| Crystal | System | Method | Remark | Mean bond length of F bound to 1 cation (at the face with the lower vacuum level) [Å] | Mean Bader charge of F bound to 1 cation (at the face with the lower vacuum level) [e] | Mean cation–F bond length for 2-coordinate F on the lower-vacuum-level side [Å] | Average Bader charge of 2-fold cation-coordinated fluorine at the lower-vacuum-level surface [e] | Mean cation–F bond length for 3-coordinate F on the lower-vacuum-level side [Å] | Average Bader charge of 3-fold cation-coordinated fluorine at the lower-vacuum-level surface [e] |
|---|---|---|---|---|---|---|---|---|---|
| a free-standing (-111) film of 8 cation layers cut from monoclinic (P21/c) Hf0.5Zr0.5O2 | Hf and Zr in alternate planes, with 4 × (O replaced by 2 F) on each face per 44 Å² cell | r2SCAN+rVV10 | not checked against measurements | 1.89 | -0.65 | 2.14 | -0.74 | 2.27 | -0.77 |